When the band of the rock of CH3 bonded to N (mixed with the antisymmetric N-C stretch of CH3 bonded to N; the lower in wavenumber of 2 such; 3 modes per cell) at the reacting site after the step SiMe3(NMe2) → SiMe3* + NMe2* on clean (-111) facet of m-HfO2 (lateral cell size 1.3 nm²) is calculated with r2SCAN+rVV10 (remark: the product may have lower forms), the relative contribution of the named vibration to the band is 73 %.

When the band of the rock of CH3 bonded to Si (mixed with the motion of the slab's own bonds; the 2nd highest in wavenumber of 3 such; 3 modes per cell) at the reacting site after the step O-H* + SiMe3(NC4H8) → O-SiMe2(NC4H8)* + CH4 on amorphous SiO2 with 4.1 OH per nm² (1.5 nm² cell) is calculated with r2SCAN+rVV10 (remark: one small patch, and a learned potential made the glass; the product may have lower forms), the relative contribution of the named vibration to the band is 27 %.

We ran r2SCAN+rVV10 on the band of the rock of CH3 bonded to C (mixed with the rock of CH3 bonded to N; the higher in wavenumber of 2 such; one mode per cell) at the reacting site after the step N-H* + Hf(NEtMe)4 → N-Hf(NEtMe)3* + HNEtMe on β-phase Si3N4 (0001) surface with areal densities of 6.0 NH2/nm² and 6.0 NH/nm² (lateral cell size 1.5 nm²) (remark: the product may have lower forms) and found that its relative contribution of the named vibration to the band is 44 %.

When the band of the bend of CH bonded to two C, Ir and Pt (mixed with the bend of CH bonded to two C and Pt; twist of CH2 bonded to C and Ir; the 2nd highest in wavenumber of 5 such; one mode per cell) at the reacting site after the step Pt(MeCp)Me3 → C9H15Pt* + H* (Pt(MeCp)Me3 dissociates at a C-H bond of the ring's methyl) on bare Ir(111) (1.0 nm² cell) is calculated with r2SCAN+rVV10 (remark: the product may have lower forms), the relative contribution of the named vibration to the band is 43 %.

We ran r2SCAN+rVV10 on the band of the skeletal bend at Mo bonded to Cl and three O (one mode per cell) at the reacting site after the step O-H* + MoO2Cl2 → O-MoO2Cl* + HCl on Si0.5Ge0.5(100) with OH on the Si atom and H on the Ge atom of every dimer, alternating sides along the row (lateral cell size 1.2 nm²) (remark: one random arrangement of the alloy; the product may have lower forms) and found that its relative contribution of the named vibration to the band is 75 %.

We ran r2SCAN+rVV10 on the band of the torsion of OH bonded to Si (mixed with the bend of OH bonded to two Zn; bend of OH bonded to Ga and In; one mode per cell) at the reacting site after the step O-SiH3* + H2O → O-SiH2(OH)* + H2 (earlier: SiH3(NiPr2) binds at O-H and loses NiPr2 as HNiPr2) on amorphous InGaZnO4 with a surface OH density of 6.9 nm⁻² (lateral cell size 1.2 nm²) (remark: one small patch, and a learned potential made the glass; the product may have lower forms) and found that its relative contribution of the named vibration to the band is 30 %.

We ran r2SCAN+rVV10 on the band of the bend of CH bonded to two C and three W (mixed with the C-C stretch of CH bonded to two C and two W; bend of CH bonded to two C and W; the 2nd highest in wavenumber of 3 such; one mode per cell) at the reacting site after the step RuCp2 → Ru(C5H5)* + C5H5* on pristine W(110) slab (lateral cell size 1.1 nm²) (remark: the product may have lower forms) and found that its relative contribution of the named vibration to the band is 43 %.

When the band of the skeletal bend at C bonded to three C and Ru (the higher in wavenumber of 2 such; one mode per cell) at the reacting site after the step Ru(dmbd)(CO)3 → Ru(dmbd)(CO)2* + CO (dmbd = 2,3-dimethylbutadiene) on hydroxyl-terminated α-Al2O3(0001) (15.3 μ-OH/nm²) (lateral cell size 1.4 nm²) is calculated with r2SCAN+rVV10 (remark: the product may have lower forms), the relative contribution of the named vibration to the band is 40 %.

When the band of the rock of SiH2 bonded to C and Si (mixed with the motion of the slab's own bonds; one mode per cell) at the reacting site after the step SiH3CH3(g) → SiH2CH3* + H* (at the two atoms of one dimer (bare Si and bare Si)) on clean Si0.25Ge0.75(001)(2×1) (lateral cell size 2.5 nm²) is calculated with r2SCAN+rVV10 (remark: the product may have lower forms), the relative contribution of the named vibration to the band is 54 %.

We ran r2SCAN+rVV10 on the band of the skeletal bend at CH bonded to two C and Ru (mixed with the antisymmetric Ru-C stretch of CH bonded to two C and Ru; 4 modes per cell) at the reacting site after the step RuCp2 → Ru(C5H5)* + C5H5* on Ru(0001) covered by a quarter monolayer of hcp-hollow O in a (2×2) structure (lateral cell size 1.0 nm²) (remark: the product may have lower forms) and found that its relative contribution of the named vibration to the band is 73 %.